{"formula": "interstitial Si near the interface of SiO2 on Si(001) (model 3)", "case": "bonded to 4 Si (charge +2) or 4 Si (charge -1), 5.4 Å into Si from interface 1", "xc": "HSE06", "remark": "one site in one model; a metastable level; its depth differs with its charge; this method missed its lab check; includes rebonding", "vertical transition level relative to the Si valence band maximum, q = +1 → +2 [eV]": 0.25, "lattice relaxation energy following the vertical +1 → +2 transition [eV]": 0.34, "configuration coordinate displacement ΔQ for the +2/+1 transition [amu^½ Å]": 22.6}
{"formula": "O vacancy near the interface of HfO2/SiO2 on the Si(110) substrate", "case": "SiO2 side of interface 1 between the upper Si(110) surface and amorphous SiO2, depth 1.2 Å, site coordinated to 2 Si", "xc": "HSE06", "remark": "one site in one model; a metastable level; not converged with the cell's size; this method missed its lab check", "vertical transition level relative to the Si valence band maximum, q = +2 → +1 [eV]": 0.45, "lattice relaxation energy following the vertical +2 → +1 transition [eV]": 0.25, "vertical transition level relative to the Si valence band maximum, q = +1 → +2 [eV]": -0.07, "lattice relaxation energy following the vertical +1 → +2 transition [eV]": 0.27, "configuration coordinate displacement ΔQ for the +2/+1 transition [amu^½ Å]": 2.8}